Simulation summary

## Fe2MnS4 (I-4)
GGA-PBE results
largest atomic moment: 3.79 μB
magnetisation: 0.40 T
size of the spin polarisation at Fermi level: 16 %

## Eu5As2Te (I4/mcm)
GGA-PBE results
largest atomic moment: 6.88 μB
magnetisation: 1.80 T
size of the spin polarisation at Fermi level: 96 %
lead of parallel spins over the best other order: 32 meV per magnetic atom

## PtCr3 (Pm-3n)
GGA-PBE results
largest atomic moment: 1.69 μB
magnetisation: 0.00 T
size of the spin polarisation at Fermi level: 0.0 %
lead of parallel spins over the best other order: -78 meV per magnetic atom

## FeRhO3 (R-3)
r2SCAN+rVV10 results
largest atomic moment: 3.80 μB
magnetisation: 0.00 T
lead of parallel spins over the best other order: -152.9 meV per magnetic atom

## Ni6MnGeTe (Amm2)
r2SCAN+rVV10 results
remark: the magnetic order is undecided
largest atomic moment: 3.54 μB
magnetisation: 0.00 T
size of the spin polarisation at Fermi level: 0.0 %
lead of parallel spins over the best other order: -1 meV per magnetic atom

## Ni3NaO6 (Cm)
r²SCAN results
remark: the magnetic order is undecided
largest atomic moment: 0.45 μB
magnetisation: 0.10 T
size of the spin polarisation at Fermi level: 100 %
lead of parallel spins over the best other order: 1 meV per magnetic atom

## MgFeF6 (C2/m)
r2SCAN+U results
remark: the magnetic order is undecided
largest atomic moment: 3.29 μB
magnetisation: 0.48 T

## CdCuMg2La4 (P4/mmm)
r²SCAN results
largest atomic moment: 0.13 μB
magnetisation: 0.03 T
size of the spin polarisation at Fermi level: 2 %
lead of parallel spins over the best other order: 7 meV per magnetic atom

## CrFeSr2O6 (I4mm)
r2SCAN+U results
largest atomic moment: 3.69 μB
magnetisation: 0.60 T
lead of parallel spins over the best other order: 9 meV per magnetic atom

## Sn3Mn2Mg2Sr2 (I4mm)
r²SCAN results
largest atomic moment: 4.24 μB
magnetisation: 0.00 T
size of the spin polarisation at Fermi level: 0.0 %
lead of parallel spins over the best other order: -179 meV per magnetic atom

## Mn4LuP2 (P4_2/mnm)
r²SCAN results
largest atomic moment: 2.82 μB
magnetisation: 0.00 T
size of the spin polarisation at Fermi level: 0.0 %
lead of parallel spins over the best other order: -161 meV per magnetic atom

## FeBr2F (Immm)
r2SCAN+U+rVV10 results
largest atomic moment: 3.82 μB
magnetisation: 0.00 T
lead of parallel spins over the best other order: -57 meV per magnetic atom